According to rev-vdW-DF2, the conversion of adsorbed Rh(acac)(CO)2 into Rh(CH3C(O)CHC(CH2)O)(CO)2* and H* on Rh(211) pre-covered with 7.9 NH species nm⁻² (1.78 nm² cell, acac: acetylacetonate) has a C-H distance in the transition state (breaking bond) of 1.68 Å, a magnitude of the transition state's imaginary frequency (rigid slab) of 964 cm-1, a net Bader charge on the adsorbate in the transition state of -0.84 e and a zero-point correction to the forward barrier of -0.17 eV.

According to rev-vdW-DF2, the loss of one H atom from adsorbed CH3CH2CH2CH2 to the Ir(100) surface, leaving CH3CH2CHCH2* and H* has a C-H distance in the transition state (breaking bond) of 1.48 Å, a magnitude of the transition state's imaginary frequency (rigid slab) of 794 cm-1, a net Bader charge on the adsorbate in the transition state of 0.00 e and a zero-point correction to the forward barrier of -0.10 eV.